Simulation summary

With SCAN+rVV10, we obtain for Hf3AuGa3 in C2/m a calculated VBM–CBM gap of 0.00 eV.
With r2SCAN+D3(BJ), we obtain for Sb substituting for Zr in 1T-Te2Zr in P-3m1, No. 164 (1/9 substitution) a substitution energy of 3.28 eV.
With PBEsol, we obtain for Zn4PS2Cl in I4/mmm a volume of 16.5 Å^3/atom.
Calculations on CdHgMgS4Zn in Pm, No. 6 with MACE-MPA-0 (machine-learned potential) yield a transverse acoustic velocity v_T in polycrystalline form of 2.007 km s⁻¹ and a Debye characteristic temperature from elastic data of 232.7 K.
Calculations on RuTi2W in P4/mmm, No. 123 with r2SCAN yield a N(E) within ~0.2 eV of E_F of 0.750 states/eV per atom and an average v_F of 5.173 10⁵ m/s.
With AM05, we obtain for In5N3P2 in Cm, No. 8 a N(E) within ~0.4 eV of E_F of 0.086 states/eV per atom.
Calculations on a neutral B interstitial in HfTiGe in I4/mmm (30-atom cell, from the pure elements) with MACE-MPA-0 (machine-learned potential) yield an energy of formation of -0.28 eV.
With r2SCAN, we obtain for the (11-20) surface of TiAlN2 in R-3m (7.2 Å film) a surface energy γ of 3.06 J m-2.
As measured, undoped O2Zr (tetragonal, P42/nmc) has a band gap of 5.8 eV. With HSE06, we obtain for Na substituting for Zr in O2Zr in P42/nmc, No. 137 (1/8 substitution) a calculated largest energy gap near the Fermi level of 4.053 eV, a calculated E_LUMO − E_HOMO of 0.000 eV, a total magnetic moment per cell of 3 Bohr magnetons and a largest single-site spin moment (m_max) of 0.345 Bohr magnetons.
With PBEsol+U, we obtain for the (1 0 0) face of O2V(R) (9.1 Å slab) a N(E) within ~0.2 eV of E_F of 0.252 states/eV per atom, a near-E_F spin polarization of 100 % and a largest single-site spin moment (m_max) of 1.466 Bohr magnetons.
With r2SCAN+rVV10, we obtain for Fe substituting for Ru in hcp Ru in P63/mmc (1 in 36) a substitution energy of 0.42 eV.
With HSE06, we obtain for NiSbSn(0001) surface in R-3m, No. 166 (14.1 Å slab) a work function Φ of 4.62 eV.
Calculations on Pb2GeTe2Se in C2/c with PET-OMAD-S (machine-learned potential) yield a Debye characteristic temperature from elastic data of 189.2 K.
With HSE06, we obtain for Al3GaNi8Sc2Ti2 in Cm, No. 8 a N(E) within ~0.4 eV of E_F of 0.538 states/eV per atom.
Calculations on a two-dimensional structure of AgF12Sb2 in P-1, No. 2 (1L) with r2SCAN+D3(BJ) yield a cleavage energy E_cl of 0.23 J m-2.
With LDA, we obtain for the neutral I vacancy in AgC4NH3I in P-1, No. 2 (60-atom cell, chemical potentials of the pure elements) (remark: doubtful: it includes the strain energy of another functional's geometry) an energy of formation of 2.78 eV.
Calculations on In substituting for Si in Ni7Si in Fm-3m, No. 225 (1/4 substitution) with PBEsol yield a N(E) within ~0.4 eV of E_F of 1.310 states/eV per atom, a total magnetic moment per cell of 9.738 Bohr magnetons and a largest single-site spin moment (m_max) of 0.503 Bohr magnetons.
With PET-OMat-S (machine-learned potential), we obtain for the (110) surface of CuZnBi in F-43m (8.7 Å film) a surface energy γ of 0.35 J m-2.
Calculations on a neutral In-on-La antisite (site 3 of 5) in ordered La7In0.5Al0.5 in P4/mmm, No. 123 (32-atom cell, chemical potentials of the pure elements) with r2SCAN yield an energy of formation of -0.54 eV.
With r2SCAN+rVV10, we obtain for NbRu4Ti3 in P4/mmm, No. 123 a volume of 14.6 Å^3/atom.
Calculations on Si substituting for Sn (site 3 of 3) in Ru5Sn7 in I4mm, No. 107 (1/21 substitution) with r2SCAN yield a substitution energy of -0.07 eV.
Calculations on HLaO(11-20) surface in R-3m, No. 166 (10.0 Å slab) with HSE06 yield a CBM depth below vacuum of 1.01 eV.
With r2SCAN, we obtain for Ga substituting for In in In2Mg6Pt in P31m, No. 157 (1/12 substitution) a substitution energy of 0.05 eV.
Calculations on P substituting for As (next to 6 Cr and 3 Pd) in AsCrPd in P-62m, No. 189 (16.7% P doping) with HSE06 yield a N(E) within ~0.4 eV of E_F of 0.163 states/eV per atom, a near-E_F spin polarization of 13.58 %, a total magnetic moment per cell of 19.15 Bohr magnetons and a largest single-site spin moment (m_max) of 3.395 Bohr magnetons.
With SevenNet-l3i5+D3(BJ) (machine-learned potential), we obtain for the neutral Se vacancy (site 1 of 5) in Mo3S3Se5W in P1, No. 1 (24-atom cell, chemical potentials of the pure elements) an energy of formation of 2.78 eV.
Calculations on the (001) surface of BaAgI3 in C2/m (5.1 Å film) with optB88-vdW yield a calculated lowest direct band-gap energy E_dir of 2.990 eV.
With PBEsol, we obtain for BaGa2Te4 in Cccm, No. 66 an E_form of -0.76 eV atom⁻¹.
With PBEsol, we obtain for AsNpS(1 0 0) surface in P4/nmm, No. 129 (9.5 Å slab) a surface energy γ of 1.29 J m-2.
Calculations on PbSSeSn(0 1 0) surface in P21/m, No. 11 (4.2 Å slab) with LDA (remark: doubtful: it includes the strain energy of another functional's geometry) yield a surface energy γ of 0.31 J m-2.
Calculations on a neutral Te self-interstitial in PtTe2 in Pa-3, No. 205 (24-atom supercell, Pt-rich conditions) with r2SCAN (remark: doubtful) yield an energy of formation of 4.30 eV.
With N12-SX, we obtain for Cs2F5OV(1 0 0) surface in I4mm, No. 107 (12.4 Å slab) a CBM depth below vacuum of 4.49 eV.
Calculations on Al substituting for Si (site 2 of 4) in Ba2Mg3Si4 in P-1 (1 in 16) with rMS-RPBEl yield a N(E) within ~0.4 eV of E_F of 0.240 states/eV per atom.